DFT results

| Crystal | Space group | System | Method | Remark | Result |
|---|---|---|---|---|---|
| MnFe2Pt3 | P4/mmm | - | PBEsol | - | density of states N(E) averaged over approximately E<sub>F</sub> ± 0.2 eV 0.660 states/eV per atom; DOS spin polarization near E<sub>F</sub> -38.21 %; maximum local spin moment 4.010 μ_B |
| CuZnS2 | Pmc21 | -2.25% uniaxial strain along [100] | PBE | - | density of states N(E) averaged over approximately E<sub>F</sub> ± 0.2 eV 0.633 states/eV per atom; energy difference ΔE with respect to the unstrained lattice 1.940 meV per atom; stress along the uniaxial loading direction (positive for tension) -1.468 GPa |
| Sn<sub>5</sub>C<sub>3</sub> | Pm, #6 | 3 GPa | LDA | - | density of states N(E) averaged over approximately E<sub>F</sub> ± 0.2 eV 0.334 states/eV per atom |
| LaRh<sub>3</sub>Ga<sub>2</sub> | P6/mmm, #191 | (0001) plane strained biaxially by +1% | PBE | doubtful: the k-mesh, or the interpolation on it, may be too coarse | density of states N(E) averaged over approximately E<sub>F</sub> ± 0.2 eV 0.555 states/eV per atom |
| Sb<sub>2</sub>Ga<sub>3</sub>P<sub>5</sub> | I-4m2, #119 | - | PBE | - | density of states N(E) averaged over approximately E<sub>F</sub> ± 0.2 eV 0.170 states/eV per atom |
| Hg<sub>2</sub>Ga<sub>2</sub>Se<sub>3</sub>Te | P3m1, #156 | - | LDA | - | density of states N(E) averaged over approximately E<sub>F</sub> ± 0.2 eV 0.480 states/eV per atom |
| WReO<sub>6</sub> | - | ultrathin sheet, biaxial strain ε<sub>∥</sub> = +4.8% | PBE | doubtful | density of states N(E) averaged over approximately E<sub>F</sub> ± 0.2 eV 0.267 states/eV per atom |
| Cd2AsF | R3m | at 2 GPa | AM05 | doubtful | density of states N(E) averaged over approximately E<sub>F</sub> ± 0.2 eV 0.032 states/eV per atom |
| Ag5PdSn2 | Pmm2 | - | r2SCAN+rVV10 | - | density of states N(E) averaged over approximately E<sub>F</sub> ± 0.2 eV 0.274 states/eV per atom |
| RuBr<sub>3</sub> | P6<sub>3</sub>/mcm, #193 | (0001) plane strained biaxially by -1.2% | optB88-vdW | - | density of states N(E) averaged over approximately E<sub>F</sub> ± 0.2 eV 0.724 states/eV per atom |
| LiO8 | C2/m | +2% biaxial strain in the (001) plane, other dimensions held | r2SCAN+D3(BJ) | - | density of states N(E) averaged over approximately E<sub>F</sub> ± 0.2 eV 0.398 states/eV per atom |
| WTiO<sub>4</sub> | I-4m2, #119 | (001) plane strained biaxially by -1.5% | PBEsol+U | - | density of states N(E) averaged over approximately E<sub>F</sub> ± 0.2 eV 0.257 states/eV per atom |
| PCoO3 | P4mm | at 5 GPa | PBE | - | density of states N(E) averaged over approximately E<sub>F</sub> ± 0.2 eV 0.544 states/eV per atom |
| LuIn<sub>3</sub> | Pm-3m, #221 | - | LDA | - | density of states N(E) averaged over approximately E<sub>F</sub> ± 0.2 eV 0.415 states/eV per atom |
| Rb<sub>2</sub>Cu<sub>2</sub>Cl<sub>3</sub>Br<sub>3</sub> | Cm, #8 | under uniaxial strain of -1% in the [100] direction | PBEsol | - | density of states N(E) averaged over approximately E<sub>F</sub> ± 0.2 eV 0.651 states/eV per atom |
| ScB<sub>3</sub>Sb<sub>4</sub> | Imm2, #44 | 3 GPa | rVV10 | - | density of states N(E) averaged over approximately E<sub>F</sub> ± 0.2 eV 0.535 states/eV per atom |
| Au<sub>3</sub>CuI<sub>4</sub> | R-3m, #166 | - | PBE | - | density of states N(E) averaged over approximately E<sub>F</sub> ± 0.2 eV 0.448 states/eV per atom |
| AlRu | Pm-3m, #221 | fixed AlNi cell | SCAN | - | density of states N(E) averaged over approximately E<sub>F</sub> ± 0.2 eV 0.625 states/eV per atom; average v<sub>F</sub> 6.811 10⁵ m/s |
| MnFeNi<sub>6</sub> | P4/mmm, #123 | - | LDA | - | density of states N(E) averaged over approximately E<sub>F</sub> ± 0.2 eV 0.834 states/eV per atom; DOS spin polarization near E<sub>F</sub> -23.35 %; maximum local spin moment 3.117 μ_B |
| Li<sub>2</sub>MgSnGe<sub>2</sub> | R3m, #160 | - | optB88-vdW | - | density of states N(E) averaged over approximately E<sub>F</sub> ± 0.2 eV 0.154 states/eV per atom |
| C15 RbBi<sub>2</sub> | - | - | revPBE | doubtful: the k-mesh, or the interpolation on it, may be too coarse | density of states N(E) averaged over approximately E<sub>F</sub> ± 0.2 eV 0.669 states/eV per atom |
| PbSi<sub>3</sub>C<sub>2</sub>Ge<sub>2</sub> | P3m1, #156 | - | LDA | doubtful | density of states N(E) averaged over approximately E<sub>F</sub> ± 0.2 eV 0.164 states/eV per atom |
| brucite-type H<sub>2</sub>CoO<sub>2</sub> | - | (0001) in-plane biaxial strain of +1.6%, no out-of-plane cell relaxation | rev-vdW-DF2 | doubtful: the average over energy may be far from the value at the Fermi level itself, and can even change the other way | density of states N(E) averaged over approximately E<sub>F</sub> ± 0.2 eV 0.994 states/eV per atom |
| B1 LaTe | - | (110) plane strained biaxially by -1.5% | r²SCAN | - | density of states N(E) averaged over approximately E<sub>F</sub> ± 0.2 eV 0.659 states/eV per atom; average v<sub>F</sub> 6.711 10⁵ m/s; energy difference ΔE with respect to the unstrained lattice 4.500 meV per atom; average in-plane stress (tensile positive) -1.371 GPa |